DFT results

Task: estimate the r2SCAN result for the (110) surface of Heusler ScCu2In (Fm-3m) (6.8 Å film) (remark: doubtful: it includes the strain energy of another functional's geometry).
Answer: surface energy 1.42 J m⁻²

Q: What does PBE give for a (110) slab of B2 CoFe (Pm-3m) (8.0 Å thick layer)?
A: The surface energy is 2.32 J m⁻².

Task: estimate the PBEsol result for a (110) slab of orthorhombic AgS₃Ta (Cmcm) (9.7 Å thick layer).
Answer: surface energy 0.90 J m⁻²

Q: What does SevenNet-0+D3(BJ) (machine-learned potential) give for the (010) surface of HfSnO4 (Cmmm) (10.2 Å film)?
A: The surface energy is 1.49 J m⁻².

Q: What does PBE give for the (010) surface of CrVP2 (Imm2) (7.9 Å film) (remark: doubtful)?
A: The surface energy is 2.56 J m⁻².

Task: estimate the PBE+rVV10L result for a (100) slab of orthorhombic InN₃ScY (Imm2) (5.0 Å thick layer) (remark: doubtful: it includes the strain energy of another functional's geometry).
Answer: surface energy 2.46 J m⁻²

Task: estimate the rSCAN result for a (11-20) slab of 2H-AlP (7.8 Å thick layer) (remark: doubtful: it includes the strain energy of another functional's geometry).
Answer: surface energy 0.93 J m⁻²

Task: estimate the LDA result for a (10-10) slab of rhombohedral CaMgS₂ (R-3m) (4.5 Å thick layer).
Answer: surface energy 1.01 J m⁻²

Task: estimate the optB88-vdW result for a (11-20) slab of alpha-Hf (8.0 Å thick layer) (remark: doubtful: it includes the strain energy of another functional's geometry).
Answer: surface energy 2.10 J m⁻²

Task: estimate the EAM (force field) result for a (110) slab of tetragonal Mo₃W₄ (I4/mmm) (11.1 Å thick layer).
Answer: surface energy 2.41 J m⁻²

Task: estimate the PBEsol result for a (110) slab of tetragonal Ge₂NiRu (P4/mmm) (6.4 Å thick layer).
Answer: surface energy 1.01 J m⁻²

Q: What does PBE give for a (10-10) slab of hexagonal N₆NbTa₅ (P-62m) (9.0 Å thick layer) (remark: doubtful: it includes the strain energy of another functional's geometry)?
A: The surface energy is 3.26 J m⁻².